Calculated properties

r2SCAN run on Zr4Si3Ge [Pm] finished: E_form = -0.96 eV per atom
r²SCAN+D4 run on Cu3AgCl4 [I-42m], +1.6% biaxial strain in the (001) plane, other dimensions held finished: E(ε) − E(0) = 3.481 meV per atom, average in-plane stress (tensile positive) = 1.636 GPa